According to r²SCAN, Ni₃Rh (P6₃/mmc, no. 194) has a bulk modulus B0 of 228 GPa. According to r²SCAN, Fe₅Ir₇ (Cmmm, no. 65) has a bulk modulus B0 of 263 GPa.